[r2SCAN] Ta5Mo3 (I4mm), Zr substituting for Ta (site 1 of 4), 1 in 20: lattice parameter a = 4.561 Å, cell length c = 13.16 Å, doped-site bond distance d_avg, averaged over the 14 nearest neighbours = 3.027 Å, relative change in volume per atom = 0.647 %
[N12] CsKAc2Cl8 (Imma) (remark: doubtful: it includes the strain energy of another functional's geometry): mixing energy relative to KAcCl4 and CsAcCl4 in the Fd-3m structure = -1.266 meV per atom
[HSE06] Y6PdCu5 intermetallic (Cmmm): density of states within about 0.4 eV of the Fermi energy = 0.536 states/eV per atom
[optPBE-vdW] MoPd2 intermetallic (I4/mmm), neutral vacant Pd site, Pd-rich limit, 27-atom supercell (remark: doubtful: it includes the strain energy of another functional's geometry): E_f = 1.84 eV
[HSE06] ordered Ga0.25Al0.75P0.5As0.5 (P3m1), neutral Al-on-P antisite defect (next to 4 Al), supercell size: 32 atoms, reference: pure elements (remark: doubtful: it includes the strain energy of another functional's geometry): E_f = 4.53 eV
[HSE06] LuSc2CuO6 (P-1): mass density = 6.203 g/cm^3, average nearest-neighbor distance ⟨d_NN⟩ = 1.948 Å, lattice parameter a = 3.395 Å, length of lattice vector b = 5.225 Å, cell length c = 6.574 Å, average nearest-neighbor distance around Lu (CN = 6) = 2.207 Å
[MEAM (force field)] Co5Pd intermetallic (P4/mmm) (remark: without LO-TO splitting): maximum zone-center phonon frequency (no LO-TO splitting) = 296 cm^-1
[PET-OMAD-S (machine-learned potential)] Sr5AgZn4 (P4/mmm), (110) surface, 10.7 Å film: surface energy per unit area = 0.46 J/m^2
[BEEF-vdW] La2Zn2CdGa2 (C2/m): density of states within about 0.4 eV of the Fermi energy = 0.612 states/eV per atom
[HSE06] VRh5 (Cmmm), (010) surface, 16.9 Å film: density of states within about 0.2 eV of the Fermi energy = 0.645 states/eV per atom
[HSE06] zirconium titanium vanadium nitride (Zr2TiV3N8) (Cm): E_f = -1.28 eV atom⁻¹
[r2SCAN] Ba3Al2GeSi (C2/c): mean atomic volume = 31.8 Å³/atom
[r2SCAN] Cs2LiPO4 (Cmc21), neutral vacant Li site, 32-atom simulation cell: calculated widest gap in the density of states around E_F = 5.391 eV, calculated highest occupied to lowest unoccupied eigenvalue gap = 0.000 eV
[r2SCAN+rVV10] GeSb2Te4 (R3m), sheet, 2 layers: cleavage energy = 0.35 J/m^2
[sX-LDA] ordered Ge0.75Si0.25(110) (P21/m), hydrogen-terminated film, 10.1 Å thick: electron affinity χ = 3.45 eV
[PET-OMat-S+D3(BJ) (machine-learned potential)] ordered CuInTe0.75Se0.25S (P1): mean atomic volume = 24.4 Å³/atom
[r2SCAN+SOC] ordered ZnSe0.125Te0.875 (Cm), neutral vacant Zn site (site 2 of 6), supercell size: 32 atoms, reference: pure elements (remark: doubtful: it includes the strain energy of another functional's geometry): E_f = 2.29 eV
[PBEsol] Ba2GaBi5 intermetallic (I4mm), Bi-site Sn (12-fold site), substituted fraction x = 1/20 (remark: doubtful): substitutional energy = -0.09 eV
[r2SCAN] HfZr3N2 (Amm2), C substituting for N (next to 1 Hf and 5 Zr), 1 in 8: density of states within about 0.4 eV of the Fermi energy = 0.456 states/eV per atom
[TASK] ScOI, I-site Br (2-fold site) in a sheet, x_Br = 12.5% (remark: doubtful): electron affinity χ = 3.35 eV
[r2SCAN] barium zirconium oxide (Ba3Zr2O6) (I4/mmm), neutral O self-interstitial, 33-atom simulation cell (remark: doubtful: the average over energy may be far from the value at the Fermi level itself, and can even change the other way): density of states within about 0.4 eV of the Fermi energy = 0.148 states/eV per atom
[HSE06] Mo3GeSi5(010) (Imm2), 9.6-Å-thick slab (remark: doubtful: it includes the strain energy of another functional's geometry): surface energy per unit area = 3.13 J/m^2
[HSEsol] Sr2AuIn3 intermetallic (Cm), neutral vacant In site (site 2 of 3), 24-atom simulation cell: density of states within about 0.4 eV of the Fermi energy = 0.446 states/eV per atom
[MVS] Li2CdSiS4 (I-4), Si-site In, substituted fraction x = 1/4: calculated widest gap in the density of states around E_F = 4.091 eV, calculated highest occupied to lowest unoccupied eigenvalue gap = 0.000 eV [lab value: undoped Li2CdSiS4 (orthorhombic, Pmn21): band gap 3.76 eV]
[HSE06] ordered Cd0.6Hg0.4Se0.2S0.8 (Imm2): calculated energy band gap = 1.22 eV
[HSEsol] TaCo2 intermetallic (Fd-3m) (remark: doubtful: the cell isn't fully relaxed): density of states within about 0.4 eV of the Fermi energy = 0.779 states/eV per atom, spin polarization near E_F = -13.10 %, maximum site-projected spin moment = 2.112 μB
[r2SCAN] Zr5TaAsN5 (Cm), closely spaced dopants: closest separation of the As atom pair = 2.734 Å
[mBEEF] Ag4Cu5 intermetallic (P3m1), Ag-site Mg (site 2 of 4), x_Mg = 3.57%: density of states within about 0.4 eV of the Fermi energy = 0.286 states/eV per atom
[r2SCAN] CaCuBi2 intermetallic (P4/nmm), Bi-site Sb (8-fold site), substituted fraction x = 1/16: lattice parameter a = 4.531 Å, cell length c = 10.01 Å, doped-site bond distance d_avg, averaged over the 8 nearest neighbours = 3.314 Å, relative change in volume per atom = -0.535 %
[HISS] TiAl3 intermetallic (I4/mmm): density of states within about 0.4 eV of the Fermi energy = 0.276 states/eV per atom
[LDA] Co2NiCuAl4 (P4/mmm): density of states within about 0.4 eV of the Fermi energy = 0.539 states/eV per atom, spin polarization near E_F = -5.56 %, maximum site-projected spin moment = 0.310 μB
[PBEsol] Li4Y3LuPt4Ge4 (P-43m): mean atomic volume = 16.6 Å³/atom